First-principles data

GW (G0W0 from PBE) predicts that Al4 As1 P3 in P4̄3m, No. 215 (biaxially strained by -0.75% in the (111) plane) has a calculated min. direct gap of 1.867 eV.
PET-OMat-S (machine-learned potential) predicts that GeSi5N8 in Pm (-0.8% biaxial strain in the (001) plane) has a strain-induced change in total energy of 1.901 meV per atom and an average in-plane normal stress (+ tensile, − compressive) of -3.501 GPa.
DFT (PBE) gives Hf1 Mo1 P2 in P3̄m1, No. 164 a volume per atom of 16.1 Å^3/atom.
DFT-LDA predicts that Fe1 Mg1 O2 in R3̄m, No. 166 (remark: doubtful: it includes the strain energy of another functional's geometry) has an E_f of -2.07 eV per atom.
SevenNet-0 (machine-learned potential) predicts that Hg6 S2 Se1 Te3 in P31m, No. 157 has a volume per atom of 32.6 Å^3/atom.
r2SCAN meta-GGA gives N6 Nb5 Ti1 in R32, No. 155 an E_f of -1.44 eV per atom.
DFT (PBEsol) gives InAl2Bi3 in I-4m2 (remark: without LO-TO splitting) a highest phonon wavenumber at q = 0 (without LO–TO splitting) of 292 cm^-1.
EAM (force field) gives titanium monoaluminide (TiAl) in P6̄m2, No. 187 (biaxially strained by -1.6% in the (112̄0) plane) a softest optical mode frequency at q = 0 (negative if unstable) of 100.3 cm^-1.
PET-OMAD-S+D3(BJ) (machine-learned potential) gives C8 Ge1 Si7 in Pm, No. 6 a softest optical mode frequency at q = 0 (negative if unstable) of 154.3 cm^-1.
MACE-MPA-0 (machine-learned potential) gives GeSi11 in Pmm2 a volume per atom of 20.7 Å^3/atom.
PET-OMAD-S (machine-learned potential) predicts that Ge2 Si1 in P3m1, No. 156 (+2% [112̄0] uniaxial strain) has a strain-induced change in total energy of 2.891 meV per atom and a uniaxial tensile stress (negative in compression) of 2.151 GPa.
SevenNet-l3i5 (machine-learned potential) gives Ag1 Au4 In1 in R3, No. 146 a volume per atom of 18.7 Å^3/atom.